DFT results

CrRu2Sn (R-3m, no. 166) by revTPSS => largest spin moment on one atom 2.340 μB
Mo2TaTi (P4mm, no. 99), neutral antisite Ti on the Mo sublattice (Ti_Mo) (8-fold site), pure-element reservoirs, 32-atom supercell by PET-MAD-S 1.6 (machine-learned potential) => formation energy 0.03 eV
CCaNNi (P4/nmm, no. 129), B at the N position (B_N), 1 of 8 replaced by SCAN (remark: doubtful: it includes the strain energy of another functional's geometry) => substitution energy 3.42 eV
Cu3Sn (P63/mmc), In substituting for Cu, 1 in 18 by r2SCAN => substitution energy 0.96 eV